Si2BP (I-42d) | DFT (r2SCAN) | static k value 12
2H-silver gallium oxide, hole-type charge carriers | HSE06 with spin–orbit coupling | Seebeck coefficient α for a doping density of 1e+18/cm³ at 300 K 742 μV K⁻¹ | Seebeck coefficient α for a doping density of 1e+19/cm³ at 300 K 544 μV K⁻¹ | Seebeck coefficient α for a doping density of 1e+20/cm³ at 300 K 347 μV K⁻¹ | Seebeck coefficient α for a doping density of 1e+21/cm³ at 300 K 167 μV K⁻¹